First-principles data

r²SCAN+SOC run on orthorhombic Zr5Ga2Sb (space group Fmmm), Ga_Zr⁰ defect (11-fold site), simulation box of 32 atoms finished: near-Fermi-level density of states (DOS, window half-width ≈ 0.4 eV) = 0.947 states/eV per atom
HSE06 run on hexagonal Mn6GaGe (space group P-6m2), Ni_Mn defect (site 2 of 2), 1 out of 18 finished: near-Fermi-level density of states (DOS, window half-width ≈ 0.4 eV) = 0.397 states/eV per atom, spin polarization ratio near the Fermi energy = -27.61 %, M_tot per cell = 58.06 μ_B, largest single-site spin moment (m_max) = 3.554 μ_B
PET-OMat-S (machine-learned potential) run on tetragonal Hf3Zr2CN4 (space group I4mm), (110) surface, 9.1 Å thick finished: surface energy = 1.16 J m⁻²
PBEsol run on Mg2Pd2Ga3 (space group C2/m), (001) surface, 6.2 Å film finished: work function φ = 4.17 eV
r2SCAN run on HfTiNbN3 (space group P3m1), (11-20) surface, 6.2 Å film finished: work function φ = 3.22 eV
rVV10 run on monoclinic Zr2S3Se (space group C2/m) finished: mean atomic volume = 24.5 Å³ per atom
DD-r²SCANH run on hexagonal cesium manganese bromide (space group P63/mmc), V_Mn⁰ defect, simulation box of 30 atoms (remark: not the ground state) finished: computed largest energy gap near the Fermi level = 3.446 eV, computed occupied-unoccupied gap = 1.846 eV, M_tot per cell = 23 μ_B, largest single-site spin moment (m_max) = 4.601 μ_B
LDA run on monoclinic In4Se5S3 (space group Cm) finished: mean atomic volume = 23.5 Å³ per atom
rVV10 run on rhombohedral GeAs2Te4 (space group R-3m), Br_Te defect (6-fold site), 1 out of 16 finished: substitution energy = -0.67 eV
HSE06 run on BaMgPdAl (space group R3m), (11-20) surface, 6.7 Å film finished: computed energy gap = 0.00 eV
r2SCAN run on PdAl2 (space group Fm-3m), W substituting for Pd, 1 in 16 (remark: doubtful) finished: substitution energy = 4.07 eV
TM run on rhombohedral AgCu6 (space group R-3), (11-20) surface, 3.4 Å thick (remark: doubtful: it includes the strain energy of another functional's geometry) finished: surface energy = 1.99 J m⁻²